| crystal | symmetry | system | functional | surface energy [J/m²] |
|---|---|---|---|---|
| ZrTe | P-6m2 | (11-20) surface | DFT-r2SCAN | 1.1 |